Calculated properties

r²SCAN predicts that the (111) facet of Hf$_3$TaRu$_4$ in P4/mmm, no. 123 has an E$_{vac}$ − E$_F$ of 3.99 eV.